Calculated properties

DD-RSH-CAM+SOC predicts that neutral Se on the Te site (site 1 of 2) in Pb₆SSe₃Te₂ (space group P4mm) (24-atom simulation cell) (remark: doubtful: the k-points may have missed a band edge, or a crossing of bands) has a computed widest DOS gap near the Fermi level EF of 0.396 eV and a computed energy separation between the highest filled and lowest empty states of 0.396 eV.

MACE-MPA-0+D3(BJ) (machine-learned potential) predicts that Zn incorporated on the Ga sublattice (site 1 of 5) in AlGa₅N₅As (space group P3m1) (site fraction 1/20) has a substitution energy E_sub of 0.87 eV.

r²SCAN predicts that BiTl₄Na₄Cs₄Sb₃ (space group R3m) has a volume per atom of 40.2 A^3/atom.

r²SCAN predicts that In incorporated on the Al sublattice in Al₂ZnTe₄ (space group P4̄2m) (site fraction 1/8) has a substitution energy E_sub of 0.25 eV.

PBEsol predicts that ZnAgPS₄ (space group I4̄) has a Debye temperature from elastic constants of 261.8 K.

MACE-MPA-0 (machine-learned potential) predicts that Pd₁₁SiIn₄ (space group Cm) (close dopant pair) has a pair interaction energy (negative = attractive) of -0.784 eV.

HSE12 gives a (001) film of CaPd2Sn (about 11 Å thick (on the ordered crystal's own axes), with Mg for the outermost Ca) (remark: doubtful) an E_vac − EF of 4.00 eV.

MACE-MPA-0 (machine-learned potential) gives a neutral Nb-site vacancy (4-fold site) in Nb₅Si₂P (space group Fmmm) (32-atom supercell, elemental reference states) an energy of formation of 2.01 eV.

PBEsol gives neutral C in an interstitial position in Bi₂ZnSr (space group I4/mmm) (32-atom supercell, elemental reference states) (remark: doubtful: it relaxed to a cell whose proportions differ from the given one's by over 8%) an energy of formation of 4.32 eV.

PBEsol gives Al incorporated on the Cu sublattice in cubic perovskite CuKF₃ (site fraction 1/7) a DOS within ~0.4 eV of EF of 0.291 states/eV per atom.

revTPSS predicts that the (11-20) surface of Pb4SnSSe4 (space group R3m) (4.3 Å film) has an IP of 4.65 eV.

PBEsol predicts that the (110) IrMnHf₂ surface (space group P4/mmm) (6.7 Å thick film) has a surface energy of 2.38 J m-2.

PBEsol predicts that Pb incorporated on the Hf sublattice (6-fold site) in Hf₃Si₂ (space group P4/mbm) (site fraction 1/18) has a substitution energy E_sub of 3.66 eV.

LDA predicts that neutral Al on the As site (site 2 of 4) in Al₇P₃As₄ (space group R3m) (56-atom supercell, elemental reference states) (remark: doubtful: it includes the strain energy of another functional's geometry) has an energy of formation of 3.32 eV.

HSE06 gives Mn incorporated on the Mg sublattice in alpha-Mg₂C₃ (site fraction 1/16) an a of 5.266 Å, a unit-cell parameter b of 6.403 Å, a lattice parameter c of 3.715 Å, an average distance from the impurity site to the 5 nearest atoms of 2.278 Å and a relative change in mean atomic volume of -0.067 %.

PBEsol predicts that Nb₃C₂ (space group P4/mbm) has a DOS within ~0.4 eV of EF of 0.446 states/eV per atom, a Hill-averaged shear modulus GH of 154.1 GPa, a Hill Young's modulus EH of 390.2 GPa, a C11 of 487.8 GPa, a C12 of 185.0 GPa and a C13 of 174.0 GPa.

MS2 predicts that Sb₄SiS₈ (space group F4̄3m) has a hole effective mass (harmonic mean over directions) of 0.674 m0 and a median optical transition energy of 4.006 eV.

PET-MAD-S 1.6 (machine-learned potential) gives the (100) surface of Zn4STe3 (space group I-42m) (8.8 Å film) a surface energy of 0.76 J m-2.

HSE06 predicts that Mn incorporated on the Cr sublattice in GaCrTa (space group C2/m) (site fraction 1/12) has a DOS within ~0.4 eV of EF of 0.421 states/eV per atom.

r²SCAN predicts that the (100) surface of Cs2PdHgCl6 (space group I4/mmm) (11.1 Å film) has a computed VBM–CBM gap of 1.20 eV.

r²SCAN gives the (100) Co₂PdGe₂ surface (space group P4/mbm) (10.2 Å thick film) (remark: doubtful) a surface energy of 1.50 J m-2.

HSE06 gives the (112̄0) Al₄CuNi₂ surface (space group R3m) (5.5 Å thick film) an E_vac − EF of 4.37 eV.

HSE06 predicts that the (11-20) surface of LaAu2ZnGa2 (space group P-3m1) (8.7 Å film) (remark: doubtful: it includes the strain energy of another functional's geometry) has a surface energy of 1.01 J m-2.

SevenNet-l3i5 (machine-learned potential) predicts that AgAuMn (space group I4mm) has a lowest optical-branch frequency at the BZ center (negative for an imaginary mode) of 95.32 1/cm.